Computed values

According to r²SCAN+SOC, K2O6PSb in Pnma has a valence-band spin splitting of 0.00 meV, a spin-splitting coefficient α_VB of 0.00 eV Å, a SOC-induced conduction-band spin splitting of 0.00 meV and a SOC-induced spin-splitting parameter α (conduction band) of 0.00 eV Å. At the r²SCAN+SOC level, O6PdSrW in P312 shows a valence-band spin splitting of 110 meV and a SOC-induced conduction-band spin splitting of 20 meV.